First-principles data

- a-In–Ga–Zn–O with cation ratio In:Ga:Zn = 10:1:1, In atom (bonded to 5 O; to 6 O without the defect; 2.63 Å from the defect) at an O vacancy (charge +2; the missing O was bonded to 3 In and 1 Zn; nearest metals In at 2.5 Å, In at 2.5 Å, In at 2.6 Å, Zn at 2.7 Å and In at 3.3 Å): LAK on r2SCAN geometries (remark: such values missed their lab check, which had only other elements; a learned potential made the glass) C_Q (e²qQ/h) of ¹¹⁵In 261 MHz
- amorphous InGaZnO4 of low density (4.75 g/cm³), In atom (with a share of the trapped electrons; neighbours O at 2.10, 2.16, 2.18, 2.20 and 2.57 Å; nearest metal In at 3.04 Å; 1.93 Å from the defect) at an O vacancy (charge 0; the missing O was bonded to 3 In; nearest metals In at 1.8 Å, In at 1.9 Å, In at 2.3 Å, Ga at 3.2 Å and Zn at 3.6 Å): HSE06 on r2SCAN geometries (remark: such values missed their lab check, which had only other elements; a learned potential made the glass) C_Q (e²qQ/h) of ¹¹⁵In -182 MHz, quadrupolar asymmetry parameter ηQ 0.88